{"compound": "low-density amorphous InGaZnO4 (4.75 g/cm³)", "system": "O atom (bonded to 2 Ga and 1 Zn; 3.01 Å from the defect) at an O vacancy holding one H (charge +1; as H on metal; the missing O was bonded to 2 Ga and 1 Zn; nearest metals Ga at 1.7 Å, Ga at 1.9 Å, Zn at 2.3 Å, Ga at 3.6 Å and In at 3.8 Å)", "method": "HSE06 on r2SCAN geometries", "remark": "such values missed their lab check; a learned potential made the glass", "oxygen-17 quadrupolar coupling C_Q [MHz]": 4.60}
{"compound": "amorphous gallium-zinc oxide (5:1 Ga:Zn)", "system": "O atom (bonded to 3 Ga; 3.08 Å from the defect) at an O vacancy holding one H (charge +1; as H on metal; the missing O was bonded to 3 Ga; nearest metals Ga at 1.8 Å, Ga at 2.2 Å, Ga at 2.4 Å, Ga at 3.3 Å and Ga at 3.5 Å)", "method": "LAK on r2SCAN geometries", "remark": "such values missed their lab check; a learned potential made the glass", "oxygen-17 quadrupolar coupling C_Q [MHz]": 5.92}
{"compound": "amorphous In-Ga-Zn oxide (In:Ga:Zn = 4:2:3)", "system": "O atom (bonded to 1 In and 2 Zn; 3.94 Å from the defect) at an O vacancy (charge 0; the missing O was bonded to 2 In and 2 Zn; nearest metals In at 1.7 Å, In at 2.2 Å, Zn at 2.2 Å, Zn at 2.6 Å and In at 3.4 Å)", "method": "HSE06 on r2SCAN geometries", "remark": "such values missed their lab check; a learned potential made the glass", "oxygen-17 quadrupolar coupling C_Q [MHz]": 5.24}
{"compound": "amorphous multicomponent oxide with In, Ga and Zn cations in a mole ratio of 2:1:1", "system": "O atom (bonded to 1 In, 2 Ga and 1 Zn at 1.87 to 2.31 Å), sample 7, generated by quenching, no defect introduced", "method": "r²SCAN", "remark": "such values missed their lab check; a learned potential made the glass", "oxygen-17 quadrupolar coupling C_Q [MHz]": 2.95, "electric field gradient asymmetry parameter": 0.73}
{"compound": "amorphous In-Ga-Zn oxide (In:Ga:Zn = 2:1:3)", "system": "O atom (bonded to 1 In, 1 Ga and 2 Zn; 3.04 Å from the defect) at an O vacancy holding one H (charge -1; as H on metal; the missing O was bonded to 1 In, 2 Ga and 1 Zn; nearest metals Ga at 1.3 Å, In at 1.7 Å, Zn at 2.7 Å, Ga at 3.1 Å and Zn at 3.3 Å)", "method": "LAK on r2SCAN geometries", "remark": "such values missed their lab check; a learned potential made the glass; metals trap two of the electrons, and in HSE06 such forms are almost never as stable as charge +1; the sign means little, as η is near 1", "oxygen-17 quadrupolar coupling C_Q [MHz]": -2.68}
{"compound": "amorphous form of In2O3", "system": "O atom (bonded to 4 In; 2.62 Å from the defect) at interstitial H (charge -1; as H on metal; nearest metals In at 1.9 Å, In at 2.0 Å, In at 2.8 Å, In at 2.8 Å and In at 3.1 Å)", "method": "r²SCAN", "remark": "such values missed their lab check; a learned potential made the glass; usually not the lowest form at this charge; includes a lasting rearrangement of the glass", "oxygen-17 quadrupolar coupling C_Q [MHz]": -2.25, "electric field gradient asymmetry parameter": 0.23}
{"compound": "amorphous multicomponent oxide with In, Ga and Zn cations in a mole ratio of 1:3:2", "system": "O atom (bonded to 2 Ga and 1 Zn at 1.84 to 2.01 Å) (the higher in coupling of 2 such), sample 2, generated by quenching, no defect introduced", "method": "LAK on r2SCAN geometries", "remark": "such values missed their lab check; a learned potential made the glass", "oxygen-17 quadrupolar coupling C_Q [MHz]": 4.66}
{"compound": "amorphous multicomponent oxide with In, Ga and Zn cations in a mole ratio of 1:3:6", "system": "O atom (neighbours Ga at 1.88 Å (which has 4 O), Zn at 2.03 Å (3 O), Zn at 2.06 Å (4 O), Zn at 2.34 Å (5 O); 2.49 Å from the defect) at an O vacancy holding one H (charge +1; as H on metal; the missing O was bonded to 1 Ga and 3 Zn; nearest metals Zn at 1.7 Å, Zn at 1.9 Å, Zn at 2.2 Å, Ga at 2.9 Å and Zn at 2.9 Å)", "method": "HSE06 on r2SCAN geometries", "remark": "such values missed their lab check; a learned potential made the glass", "oxygen-17 quadrupolar coupling C_Q [MHz]": -4.55, "electric field gradient asymmetry parameter": 0.69}